Task: estimate the DFT (r2SCAN) result for boron at a Σ3 (112)[1-10] symmetrical tilt grain boundary in face-centered cubic copper (interstitial segregant, 3.19 atoms/nm² of boundary) (remark: the solute changed the boundary's structure).
Answer: min. B-Cu interatomic distance, d_min 2.03 Å, Q_Bader of solute B -0.33 e and dilation normal to the GB plane relative to the clean GB 0.25 Å